DFT results

Compound; Symmetry; Theory; Result; lab value
La3TiAs5; P63/mcm; r2SCAN+rVV10; "ρ 6.72 g/cc; energy above the convex hull of competing phases 6 meV atom⁻¹; cohesion energy 5.12 eV atom⁻¹; D(EF) 0.23 per eV per atom"; -
anti-K2NiF4-type Sr4P2O; -; r2SCAN meta-GGA; "ρ 3.85 g/cc; energy above the convex hull of competing phases -30 meV atom⁻¹; cohesion energy 4.18 eV atom⁻¹"; -
rock-salt silver(I) bromide; Fm-3m; r2SCAN+rVV10; "ρ 6.61 g/cc; energy above the convex hull of competing phases -53 meV atom⁻¹; cohesion energy 2.76 eV atom⁻¹"; density = 6.47 g/cm³ (single crystal, 293 K), cohesive energy = 119 kcal/mol (total bonding energy per mole of formula units)
Sr2Mg7P; P-3; r2SCAN meta-GGA; "ρ 2.24 g/cc; energy above the convex hull of competing phases 62 meV atom⁻¹; cohesion energy 2.19 eV atom⁻¹; D(EF) 0.35 per eV per atom"; -
AuSnP; Cc; optB86b-vdW; ρ 8.33 g/cc; -
barium nitride hydride; P-3m1; r2SCAN+rVV10; "ρ 5.35 g/cc; cohesion energy 3.63 eV atom⁻¹"; -
K2BaSnTe4; I-42m; r2SCAN+rVV10; "ρ 4.76 g/cc; energy above the convex hull of competing phases 2 meV atom⁻¹; cohesion energy 3.35 eV atom⁻¹"; K2BaSnTe4 (cubic): density = 4.745 g/cm³ (single crystal, calculated from X-ray cell)
CsAgCl2; Cmcm; r2SCAN+rVV10; "ρ 4.47 g/cc; energy above the convex hull of competing phases -10 meV atom⁻¹; cohesion energy 3.16 eV atom⁻¹"; -